Calculated properties

Crystal	System	Functional	Remark	E_f(E_F = E_F,electrode) relative to hcp Ti [eV]
a Ti vacancy in a stack of amorphous HfO2 between TiN(001) electrodes with 5.2 more O per nm²	4.3 Å inside the electrode from interface 1, at a site bonded to 6 N, 8.6×10¹³ per cm²	r²SCAN	one site in one model; not checked against measurements	3.22